Task: estimate the B3LYP result for Ca7Zn24SnO32 (P1).
Answer: formation energy per atom -1.91 eV per atom

Q: What does r2SCAN give for Lu3Co2Al3 (#63)?
A: The formation energy per atom is -0.38 eV per atom.

Q: What does r2SCAN give for Fe3Ni8 (Cmmm)?
A: The formation energy per atom is -0.12 eV per atom.

Task: estimate the vdW-DF-cx result for AsSe2S (#1).
Answer: formation energy per atom 0.00 eV per atom

Q: What does r2SCAN+U give for Sr3Ga2O6 (R-3m)?
A: The formation energy per atom is -2.69 eV per atom.

Q: What does r2SCAN give for LiCu2 (#227)?
A: The formation energy per atom is -0.04 eV per atom.

Task: estimate the r2SCAN result for AuSi15C16 (#217).
Answer: formation energy per atom -0.10 eV per atom

Task: estimate the r2SCAN result for CaPdZn (#74).
Answer: formation energy per atom -0.60 eV per atom

Q: What does r2SCAN give for Sr2PtAs2 (#12)?
A: The formation energy per atom is -1.17 eV per atom.

Q: What does r2SCAN+rVV10 give for Ba3Sb4 (Fdd2)?
A: The formation energy per atom is -1.10 eV per atom.

Q: What does HSE06 give for Ca2BeP2 (#36)?
A: The formation energy per atom is -1.05 eV per atom.

Q: What does r2SCAN+rVV10 give for Cs2AgNbS4 (#70)?
A: The formation energy per atom is -1.23 eV per atom.

Task: estimate the r2SCAN result for Rb2LiPO4 (Cmc21).
Answer: formation energy per atom -2.46 eV per atom

Task: estimate the r2SCAN result for Ir2Ge3 (#194).
Answer: formation energy per atom -0.24 eV per atom

Q: What does LDA give for Hf3TaAl2C2 (#156)?
A: The formation energy per atom is -0.70 eV per atom.

Task: estimate the r2SCAN result for Cu3SnP7 (#11).
Answer: formation energy per atom -0.15 eV per atom

Q: What does r2SCAN+rVV10 give for Th4SiS3 (#139)?
A: The formation energy per atom is -1.77 eV per atom.

Task: estimate the r2SCAN result for RbB3O5 (P212121).
Answer: formation energy per atom -2.58 eV per atom

Q: What does r2SCAN+rVV10 give for Sc5Ru (#12)?
A: The formation energy per atom is -0.21 eV per atom.

Task: estimate the r2SCAN+rVV10 result for AuBi (P63/mmc).
Answer: formation energy per atom 0.00 eV per atom

Q: What does r2SCAN+rVV10 give for matlockite-type SrClF (P4/nmm)?
A: The formation energy per atom is -3.68 eV per atom.

Q: What does r2SCAN+rVV10 give for BaLa2ZnS5 (#140)?
A: The formation energy per atom is -2.21 eV per atom.

Task: estimate the r2SCAN result for CaRh3Si2 (#191).
Answer: formation energy per atom -0.96 eV per atom

Q: What does r2SCAN+rVV10 give for ordered Mg1.5Hg0.5Ag (#123)?
A: The formation energy per atom is -0.21 eV per atom.

Task: estimate the r2SCAN result for PbB2Se4 (#97).
Answer: formation energy per atom -0.31 eV per atom

Task: estimate the r2SCAN result for Zr15WO32 (P1).
Answer: formation energy per atom -3.60 eV per atom

Task: estimate the r2SCAN result for BaNdInO4 (#14).
Answer: formation energy per atom -2.80 eV per atom

Experiment gives IrO2 (P42/mnm) a formation enthalpy of -57.4 kcal/mol (298 K).
Q: What does PBEsol give for rutile iridium oxide?
A: The formation energy per atom is -0.88 eV per atom.

Q: What does r2SCAN+U give for Fe(SeO3)F (#14)?
A: The formation energy per atom is -1.53 eV per atom.

Q: What does HSE06 give for KRuO4 (I41/a)?
A: The formation energy per atom is -1.02 eV per atom.

Task: estimate the r2SCAN result for PbNb2O6 (lead metaniobate) (#62).
Answer: formation energy per atom -2.60 eV per atom

Q: What does HSEsol give for Be8GeSi8Sb15 (#5)?
A: The formation energy per atom is 0.04 eV per atom.